Calculated properties

When the reaction MoF* → Mo* + F* on Mo/N-terminated β-Mo2N(001) is calculated with rev-vdW-DF2, the Mo-F distance in the transition state (breaking bond) is 3.32 Å, the magnitude of the transition state's imaginary frequency (rigid slab) is 56 cm-1, the net Bader charge on the adsorbate in the transition state is -0.74 e and the zero-point correction to the forward barrier is -0.02 eV. We ran rev-vdW-DF2 on the surface reaction between Al(CH$_{3}$)$_{2}$* and MoF$_{6}$* giving Al(CH$_{3}$)$_{2}$F* and MoF$_{5}$* on molybdenum (111) and found that its Mo-F distance in the transition state (breaking bond) is 2.08 Å, its Al-F distance in the transition state (forming bond) is 2.99 Å, its magnitude of the transition state's imaginary frequency (rigid slab) is 28 cm-1, its net Bader charge on the adsorbate in the transition state is -2.00 e and its zero-point correction to the forward barrier is 0.05 eV.